DFT results

Compound  Symmetry  Functional  TD-DFT optical penetration depth δ_p at λ = 30.4 nm [nm]  TD-DFT optical penetration depth δ_p at λ = 58.4 nm [nm]  Reflectance at a wavelength of 30.4 nm from time-dependent density functional theory [%]  Reflectance at a wavelength of 58.4 nm from time-dependent density functional theory [%]
Gd3Ir7B2  No. 166  DFT (r2SCAN)  13.8  6.4  2.47  14.2